First-principles data

reaction NbHCp2* → NbH(Cp)* + (Cp)* on Si-terminated NbSi2(10-12)
functional: harmonic transition-state theory on r2SCAN+rVV10//rev-vdW-DF2
remark: the same calculation in rev-vdW-DF2 missed its lab check on barriers; the barrier may be far too high, as the path may not begin at the reactant's lowest pose; the saddle is mainly another motion than the bond's breaking
log10(k_1/s⁻¹), forward step, T = 200 °C: 1.1
log10(k_1/s⁻¹), forward step, T = 300 °C: 3.2
log10(k_1/s⁻¹), forward step, T = 400 °C: 4.7
log10 of the site-normalized backward rate constant in s⁻¹ at unit coverages, 300 °C: -8.5

reaction Al(iPr-amd)(C2H5)2* → Al(iPr-amd)(C2H5)* + C2H5* on Al/Co-terminated CoAl(110), iPr-amd: N,N'-diisopropylacetamidinate
functional: harmonic transition-state theory on RPBE//rev-vdW-DF2
remark: the saddle has no imaginary mode on a rigid slab; the reactant is unbound in this method, so this means little
log10(k_1/s⁻¹), forward step, T = 200 °C: 7.2
log10(k_1/s⁻¹), forward step, T = 300 °C: 7.9
log10(k_1/s⁻¹), forward step, T = 400 °C: 8.4

the reaction cyclo[CH2CH2CH2CHCH2CH2CHCH]* → cod* + H* on Rh(211), cod: 1,5-cyclooctadiene
functional: harmonic transition-state theory on r2SCAN+rVV10//rev-vdW-DF2
remark: the same calculation in rev-vdW-DF2 missed its lab check on barriers; the slab's lower magnetic state isn't used
log10(k_1/s⁻¹), forward step, T = 200 °C: 10.9
log10(k_1/s⁻¹), forward step, T = 300 °C: 11.4
log10(k_1/s⁻¹), forward step, T = 400 °C: 11.7
log10 of the site-normalized backward rate constant in s⁻¹ at unit coverages, 300 °C: 5.9

the reaction MoNF* + H* → MoN* + HF* on Mo/N-terminated β-Mo2N(001)
functional: harmonic transition-state theory on r2SCAN+rVV10//rev-vdW-DF2
remark: the same calculation in rev-vdW-DF2 missed its lab check on barriers; the saddle is only one stage's, and another may be higher; DFT didn't follow the whole path
log10 of the forward rate constant in site⁻¹ s⁻¹ at 200 °C and unit coverages: -12.2
log10 of the forward rate constant in site⁻¹ s⁻¹ at 300 °C and unit coverages: -7.7
log10 of the forward rate constant in site⁻¹ s⁻¹ at 400 °C and unit coverages: -4.5
log10 of the site-normalized backward rate constant in s⁻¹ at unit coverages, 300 °C: 12.4

the reaction MoOCl4* → MoOCl3* + Cl* on Mo(110) precovered with 23.2 B per nm², 1.12 nm² cell
functional: harmonic transition-state theory on RPBE//rev-vdW-DF2
remark: an adsorbed state may be short-lived
log10(k_1/s⁻¹), forward step, T = 200 °C: 8.4
log10(k_1/s⁻¹), forward step, T = 300 °C: 9.1
log10(k_1/s⁻¹), forward step, T = 400 °C: 9.5

reaction Ru(dmbd)(CO)2* → Ru(CO)2* + dmbd* on Ru(10-15), dmbd: 2,3-dimethylbutadiene
functional: harmonic transition-state theory on RPBE//rev-vdW-DF2
remark: a bond is so stretched that an adsorbate may be little more than its pieces
log10(k_1/s⁻¹), forward step, T = 200 °C: 8.3
log10(k_1/s⁻¹), forward step, T = 300 °C: 9.0
log10(k_1/s⁻¹), forward step, T = 400 °C: 9.5

Al(CH3CH(CH2)CH3)(Me-amd)* → Al(Me-amd)* + CH3CH(CH2)CH3* on the Al/Sc-terminated Al3Sc(111) surface, Me-amd: N,N'-dimethylacetamidinate
functional: harmonic transition-state theory on RPBE//rev-vdW-DF2
log10(k_1/s⁻¹), forward step, T = 200 °C: 5.1
log10(k_1/s⁻¹), forward step, T = 300 °C: 6.7
log10(k_1/s⁻¹), forward step, T = 400 °C: 7.9
log10 of the site-normalized backward rate constant in s⁻¹ at unit coverages, 300 °C: 11.4

Langmuir–Hinshelwood step RhCl* + H* → Rh* + HCl* on the Al/Rh-terminated (110) face of RhAl
functional: harmonic transition-state theory on rev-vdW-DF2
remark: this method missed its lab check on barriers
log10 of the forward rate constant in site⁻¹ s⁻¹ at 200 °C and unit coverages: -2.6
log10 of the forward rate constant in site⁻¹ s⁻¹ at 300 °C and unit coverages: 0.3
log10 of the forward rate constant in site⁻¹ s⁻¹ at 400 °C and unit coverages: 2.3
log10 of the site-normalized backward rate constant in s⁻¹ at unit coverages, 300 °C: 11.4

the reaction Co(CH3CH(CH2)NC(CH3)NCH(CH3)CH3)(iPr-amd)* → Co(iPr-amd)* + CH3CH(CH2)NC(CH3)NCH(CH3)CH3* on Co/Si-terminated CoSi(100), iPr-amd: N,N'-diisopropylacetamidinate
functional: harmonic transition-state theory on RPBE//rev-vdW-DF2
remark: the barrier may be far too high, as the path may not begin at the reactant's lowest pose; an earlier saddle may be higher; no saddle was found on the path
log10(k_1/s⁻¹), forward step, T = 200 °C: 5.9
log10(k_1/s⁻¹), forward step, T = 300 °C: 7.4
log10(k_1/s⁻¹), forward step, T = 400 °C: 8.5
log10 of the site-normalized backward rate constant in s⁻¹ at unit coverages, 300 °C: -5.0

reaction Ta(N(CH3)2)2* → Ta(CH3NCH2)(N(CH3)2)* + H* on N-terminated ε-TaN(10-11)
functional: harmonic transition-state theory on optB88-vdW//rev-vdW-DF2
remark: the same calculation in rev-vdW-DF2 missed its lab check on barriers; the barrier may be too low, as DFT didn't follow the whole path
log10(k_1/s⁻¹), forward step, T = 200 °C: 8.5
log10(k_1/s⁻¹), forward step, T = 300 °C: 9.1
log10(k_1/s⁻¹), forward step, T = 400 °C: 9.5
log10 of the site-normalized backward rate constant in s⁻¹ at unit coverages, 300 °C: 0.6

reaction AlH(CH3)2Cl* + Ir(CO)3* → Al(CH3)2Cl* + IrH(CO)3* on the Al/Ir-terminated IrAl(110) surface
functional: harmonic transition-state theory on optB88-vdW//rev-vdW-DF2
remark: the same calculation in rev-vdW-DF2 missed its lab check on barriers; a bond is so stretched that an adsorbate may be little more than its pieces
log10 of the forward rate constant in site⁻¹ s⁻¹ at 200 °C and unit coverages: 2.1
log10 of the forward rate constant in site⁻¹ s⁻¹ at 300 °C and unit coverages: 4.0
log10 of the forward rate constant in site⁻¹ s⁻¹ at 400 °C and unit coverages: 5.3

surface reaction CH2NH_ads → CH2N_ads + H_ads on NiAl(110), Al/Ni termination
functional: harmonic transition-state theory on r2SCAN+rVV10//rev-vdW-DF2
remark: the same calculation in rev-vdW-DF2 missed its lab check on barriers
log10(k_1/s⁻¹), forward step, T = 200 °C: 4.9
log10(k_1/s⁻¹), forward step, T = 300 °C: 6.5
log10(k_1/s⁻¹), forward step, T = 400 °C: 7.5
log10 of the site-normalized backward rate constant in s⁻¹ at unit coverages, 300 °C: 1.2
log10 γ at 300 °C, γ = reaction probability per gas-surface collision: -0.2